Calculated properties

Within HISS, Zn replacing Si near the interface of an amorphous SiO2 layer on amorphous InGaZnO4 (site in the amorphous SiO2 film, 0.5 Å off interface 2, CN = 4 (O)) (remark: one site in one model; includes a wider rearrangement of the stack; involves a charge at which the stack's own anions bond to each other; not converged with the cell's size; the same calculation in HSE06 missed its lab check) is found to have a (0/-1) charge transition level above the VBM of amorphous InGaZnO4 of 1.45 eV.